Within DFT (PBEsol), the band of the O-H stretch of weakly hydrogen-bonded OH bonded to two Al (the lower in wavenumber of 2 such; one mode per cell) at the reacting site after the step O-SiMe3* + Al2Me6 → O-Al2Me5* + SiMe4 (earlier: SiMe3(NMe2) binds at O-H and loses NMe2 as HNMe2) on hydroxylated alpha-Al2O3 (0001) carrying 15.3 × 10¹⁴ bridging OH/cm² (in-plane cell area of 1.4 nm²) (remark: not checked against measurements; the product may have lower forms) is found to have an IIR per cell (E ⊥ surface) of 110 km/mol.
An In atom (with a share of the trapped electrons; neighbours O at 2.14, 2.16, 2.22 and 2.56 Å; nearest metal Zn at 2.81 Å; 1.44 Å from the defect) at an O vacancy (charge 0; the missing O was bonded to 1 In and 3 Zn; nearest metals In at 1.4 Å, Zn at 1.9 Å, Zn at 2.0 Å, Zn at 2.2 Å and Zn at 3.2 Å) in amorphous multicomponent oxide with In, Ga and Zn cations in a mole ratio of 2:1:3 was studied in LAK ΔSCF on r2SCAN geometries (remark: not checked against measurements; a learned potential made the glass), where its In 3d binding energy relative to the average for indium in the defect-free film equals -0.11 eV.
The band of the rock of CH3 bonded to Si (the highest in wavenumber of 3 such; 3 modes per cell) at the reacting site before the step O-SiMe3* + [AlMe2(OiPr)]2 → O-Al2Me3(OiPr)2* + SiMe4 (earlier: SiMe3(NMe2) binds at O-H and loses NMe2 as HNMe2) on α-cristobalite SiO2(101) with 4.9 single silanols per nm² (1.6 nm² cell) was studied in DFT (PBEsol) (remark: such values missed their lab check in r2SCAN+rVV10), where its intensity-weighted band centre (harmonic) equals 830 1/cm.
Within RPBE//rev-vdW-DF2, O2 adsorbate on Ru(0001) predosed with 1.3 hfac per square nanometre (1.59 nm² cell, hfac: hexafluoroacetylacetonate) (remark: the same calculation in rev-vdW-DF2 missed its lab check on clean surfaces; an adsorbed state may be short-lived; it may split as it lands) is found to have an E_ads (negative if bound) of -1.34 eV.